DFT results

formula	space group	method	remark	area fraction of the dominant facet family in the Wulff shape [%]
CuGa₃Zr₂	Cm, #8	r²SCAN+rVV10	32% if the elements aren't told apart	17
As₃SeY₄	I4/mmm, #139	r²SCAN+rVV10	100% if the elements aren't told apart	67